First-principles data

With harmonic transition-state theory on rev-vdW-DF2, we obtain for the reaction MoO2* → MoO* + O* on Mo(321) precovered with 16.2 Si per nm² (1.11 nm² cell) (remark: this method missed its lab check on clean surfaces' barriers; the barrier may be far too high, as the path may not begin at the reactant's lowest pose; the saddle has no imaginary mode on a rigid slab) a log10 of the backward rate constant in s⁻¹ (300 °C, per site at unit coverages) of -0.1.

With harmonic transition-state theory on rev-vdW-DF2, we obtain for the reaction SiClI3* → SiClI2* + I* on Si-terminated tetragonal MoSi2(112) (remark: this method missed its lab check on barriers; the saddle is mainly another motion than the bond's breaking; further bonds break past the saddle) a log10 of the backward rate constant in s⁻¹ (300 °C, per site at unit coverages) of 8.8 and a log10 of the reaction probability per collision from the gas (300 °C) of 0.0.